{"formula": "GaIrCaBa", "sg": "R3m, #160", "xc": "r2SCAN+rVV10", "electric field gradient (EFG) Vzz at barium nuclei [×10²¹ V/m²]": -9.17, "electric field gradient asymmetry η at the barium nucleus": 0.00, "Ba quadrupolar coupling constant CQ (absolute value) [MHz]": 52.3, "highest zero-field quadrupole resonance frequency of the Ba nuclei [MHz]": 26.2, "electric field gradient (EFG) Vzz at calcium nuclei [×10²¹ V/m²]": 0.23, "electric field gradient asymmetry η at the calcium nucleus": 0.00}
{"formula": "CrLiRb2O4", "sg": "Fddd, #70", "xc": "r2SCAN+U", "electric field gradient (EFG) Vzz at rubidium nuclei [×10²¹ V/m²]": 5.78, "electric field gradient asymmetry η at the rubidium nucleus": 0.58, "Rb quadrupolar coupling constant CQ (absolute value) [MHz]": 18.6, "highest zero-field quadrupole resonance frequency of the Rb nuclei [MHz]": 9.84, "electric field gradient (EFG) Vzz at lithium nuclei [×10²¹ V/m²]": -0.066, "electric field gradient asymmetry η at the lithium nucleus": 0.11}